{"formula": "H-covered Ge(111)", "case": "reaction BCl3(g) + H* → BCl2* + HCl(g) (exchange with a surface group; the two bonds swap partners) at a surface Ge atom, 1.25 nm² cell", "xc": "r²SCAN+rVV10", "bond distance of the new B-Ge bond in the product state [angstrom]": 2.05}